* Ag₂YbLiP₂ in P3̄m1: PET-OMat-S (machine-learned potential) (remark: without LO-TO splitting) highest optical phonon frequency at Γ 325 cm-1
* Ca₂KCsP₂ in P4mm: LDA+SOC (remark: without LO-TO splitting) highest optical phonon frequency at Γ 258 cm-1
* FeMnNbHf in F4̄3m: SG4 (remark: without LO-TO splitting) highest optical phonon frequency at Γ 256 cm-1
* B1 HfN: DFT-PBEsol (remark: without LO-TO splitting) highest optical phonon frequency at Γ 503 cm-1